Computed values

| Crystal | Symmetry | Functional | Result |
|---|---|---|---|
| triclinic SrAg₂SnS₃Se | P1 | HSE06 hybrid DFT | median energy of the optical transitions 6.002 eV |
| hexagonal RhCo₅ | P-62m | DFT-LDA | density of states within about 0.2 eV of the Fermi level 1.117 states/eV per atom; spin polarisation near the Fermi level -25.29 %; largest spin moment on one atom 1.715 μB |